Simulation summary

Formula & Space group & Case & Functional & Result & experiment \\
\hline
NiBi$_{6}$Br & #8 & - & r2SCAN+rVV10 & density 9.18 g/cm³; energy above competing phases 38 meV/atom; cohesive energy 2.81 eV/atom; states at Fermi level 0.29 per eV per atom & - \\
Ba$_{2}$ZnSb$_{2}$ & #72 & temperature: 300 & Boltzmann equation in PET-MAD, on a structure that the potential relaxed and DFT didn't & mean lattice thermal conductivity at 300 K by the Boltzmann equation in a learned potential 1.15 W/(m K); lattice thermal conductivity in its best direction at 300 K by the Boltzmann equation in a learned potential 1.43 W/(m K); lattice thermal conductivity in its worst direction at 300 K by the Boltzmann equation in a learned potential 0.87 W/(m K); ratio of the best direction's lattice thermal conductivity to the worst's at 300 K by the Boltzmann equation in a learned potential 1.65; mean lattice thermal conductivity with one isotope of each element at 300 K by the Boltzmann equation in a learned potential 1.15 W/(m K); mean width of the phonons, as a share of their frequency, at 300 K by the Boltzmann equation in a learned potential 2.3 % & - \\
cinnabar HgTe & #152 & - & r2SCAN+rVV10 & formation energy -0.15 eV/atom & HgTe (F-43m): formation enthalpy = -33.9 kJ/mol (298 K) \\
GeS & P63mc & - & r2SCAN meta-GGA & formation energy -0.20 eV/atom & GeS (Pnma): formation enthalpy = -69 kJ/mol, or -0.358 eV/atom (298 K) \\